Computed values

CoNi5 (space group P4/mmm) | r2SCAN+SOC | magnetic moment per atom 0.9 Bohr magnetons per atom
MnPt4Ni5 (space group P4/m) | DFT-HSE06 | magnetic moment per atom 1.0 Bohr magnetons per atom
chromium dinitride (112̄0) (space group P6̄m2), 5.4 Å film | DFT-PBEsol | magnetic moment per atom 0.3 Bohr magnetons per atom
iron tetranitride (space group P1̄) | DFT-PBEsol | magnetic moment per atom 0.0 Bohr magnetons per atom
Fe-Co-Ni compound Fe₁₄CoNi (space group I4/mmm) | vdW-DF2 | magnetic moment per atom 2.3 Bohr magnetons per atom
Mn-Fe-Al compound Mn₂Fe₃Al₄ (space group P3̄m1), (101̄0) surface plane, 3.5 Å film | DFT-PBEsol | magnetic moment per atom 1.5 Bohr magnetons per atom
chromium indium selenide (CrInSe₃) (space group Cmc2₁) | rev-vdW-DF2 | magnetic moment per atom 0.6 Bohr magnetons per atom
MnPt2Se6 (space group C2/m) | rVV10 | magnetic moment per atom 0.3 Bohr magnetons per atom